Calculated properties

the gas-phase silylation WH2Cp2 + SiH2Cl2 → WH(SiHCl2)Cp2 + H2 was studied in r2SCAN-D4//ωB97X-D3(BJ) (remark: not checked against measurements), where its 298 K reaction enthalpy equals -56.2 kJ mol⁻¹.

the gas-phase reaction RuH2(PF3)4 → RuH(PF3)4 + H was studied in ωB97M(2)//PBE0-D3(BJ) (remark: not checked against measurements), where its ΔH_298K of reaction equals 326.2 kJ mol⁻¹.

the gas-phase reaction ZnCl(NHMe) → ZnHCl + HN=CH2 was studied in r2SCAN-D4//PBE0-D3(BJ) (remark: not checked against measurements), where its ΔH_298K for the reaction equals 108.6 kJ mol⁻¹.

the gas-phase reaction AsH2Et → AsH + C2H6 was studied in CCSD(T)//PBE0-D3(BJ) (remark: not checked against measurements), where its ΔH_298K for the reaction equals 120.8 kJ mol⁻¹.

the gas-phase reaction SbH2(NiPr2) → SbH2(NHiPr) + propene was studied in ωB97M(2)//PBE0-D3(BJ) (remark: not checked against measurements), where its ΔH_298K for the reaction equals 64.7 kJ mol⁻¹.

Within ωB97M-V//PBE0-D3(BJ), the gas-phase reaction SnH3(iBu) → SnH4 + Me2C=CH2 (remark: not checked against measurements) is found to have a ΔH_298K for the reaction of 84.8 kJ mol⁻¹, a reaction Gibbs free energy at 298 K and 1 bar of 45 kJ mol⁻¹, a reaction Gibbs free energy at 500 K and 1 bar of 16 kJ mol⁻¹ and a reaction Gibbs free energy at 700 K and 1 bar of -12 kJ mol⁻¹.

the gas-phase reaction P(NEtMe)3 → P(NHMe)(NEtMe)2 + C2H4 was studied in CCSD(T)//PBE0-D3(BJ) (remark: not checked against measurements), where its ΔH_298K for the reaction equals 73.6 kJ mol⁻¹.

the gas-phase reaction CrO2(OtBu)2 → CrO2(OH)(OtBu) + Me2C=CH2 was studied in CCSD(T)//PBE0-D3(BJ) (remark: not checked against measurements), where its ΔH_298K for the reaction equals 87.7 kJ mol⁻¹.

the gas-phase reaction Ge(NEtMe)4 → Ge(NHMe)(NEtMe)3 + C2H4 was studied in PBE0-D3(BJ) (remark: not checked against measurements), where its ΔH_298K for the reaction equals 96.2 kJ mol⁻¹ and its ΔrS(298 K, 1 bar) equals 187 J/(mol K).

the gas-phase reaction PH2Me → PH + CH4 was studied in PBE0-D3(BJ) (remark: not checked against measurements), where its ΔH_298K for the reaction equals 184.5 kJ mol⁻¹ and its ΔrS(298 K, 1 bar) equals 124 J/(mol K).

the gas-phase reaction PH3 + NH3 → PH2(NH2) + H2 was studied in PBE0-D3(BJ) (remark: not checked against measurements), where its ΔH_298K for the reaction equals 41.6 kJ mol⁻¹ and its ΔrS(298 K, 1 bar) equals -13 J/(mol K).

the gas-phase reaction Hf(NMe2)3(OiPr) → HfH(NMe2)3 + Me2CO was studied in PBE0-D3(BJ) (remark: not checked against measurements), where its ΔH_298K for the reaction equals 218.2 kJ mol⁻¹ and its ΔrS(298 K, 1 bar) equals 166 J/(mol K).